DFT results

Task: estimate the DFT-PBEsol result for PtSn$_{2}$ZrSe$_{8}$ [C2/m] (+4.5% shear strain between [001] and [010]) (remark: doubtful: the gap is so narrow that the bands may be crossed or inverted).
Answer: calculated lowest direct band-gap energy E$_{dir}$ 0.061 eV

Task: estimate the PW91 result for Ni$_{2}$HfSi$_{2}$ [I4/mmm] (-1% uniaxial strain along [001]).
Answer: calculated band gap 0.00 eV

Q: What does CHGNet 0.3.0 (machine-learned potential) give for a two-dimensional structure of TaTe$_{2}$ (+4.5% biaxial strain in its plane)?
A: The strain energy is 8.751 meV atom⁻¹ and the average in-plane stress (tensile positive) is 0.994 N/m.

Q: What does DFT-PBE give for δ1-MoN?
A: The N(E$_{F}$) is 0.529 states/eV per atom and the mean Fermi speed is 6.491 10⁵ m/s.

Q: What does DFT-PBE give for Mg3Zn5SSe7 [Pm] (+3% biaxial strain in the (010) plane)?
A: The length of lattice vector a is 8.450 Å, the b is 4.014 Å, the unit-cell parameter c is 12.66 Å, the D$_{calc}$ is 4.039 g/cm3, the mean nearest-neighbour distance is 2.504 Å and the shortest Se–X distance (X in the first shell) is 2.502 Å.

Task: estimate the DFT-PBE result for In2GeHfO7 [Cm].
Answer: effective mass of electrons 0.37 mₑ

Task: estimate the DFT-PBEsol result for InBaO$_{2}$I [Cmcm].
Answer: θ$_{D}$ from the mean sound velocity 199.0 K

Q: What does DFT-r2SCAN give for HfZrN [Cmmm]?
A: The minimum optical phonon frequency ω$_{min}$ at the Γ point (imaginary modes negative) is 28.81 1/cm.

Q: What does BLYP give for VHfO$_{4}$ [Cmmm]?
A: The DOS within ~0.2 eV of E$_{F}$ is 0.467 states/eV per atom, the spin polarization near E$_{F}$ is 100 % and the largest atomic spin magnetic moment is 1.026 μB.

Task: estimate the DFT-PBEsol result for BaPbZr2O6 [I4mm] (remark: doubtful).
Answer: harmonic mean of the directional hole effective masses 1.095 mₑ

Q: What does DFT-PBE give for GaAlP2 [P3m1]?
A: The shear modulus (VRH average) is 47.97 GPa, the Hill Young's modulus E$_{H}$ is 119.9 GPa, the second-order elastic constant C$_{11}$ is 150.4 GPa, the second-order elastic constant C$_{12}$ is 51.53 GPa and the second-order elastic constant C$_{13}$ is 35.52 GPa.

Task: estimate the DFT-PBEsol result for ordered Ta$_{0.5}$Nb$_{0.5}$Co$_{3}$ [P4/mmm] (+4.5% uniaxial strain along [001]).
Answer: average volume per atom 11.7 Å³ per atom